Simulation summary

Compound	Symmetry	Case	Functional	Ionization energy [eV]
rhombohedral Cr<sub>2</sub>SrK<sub>2</sub>O<sub>8</sub>	R-3m	(01-12)-oriented surface, terminated by O over K, from the bulk band edges	HSE	7.81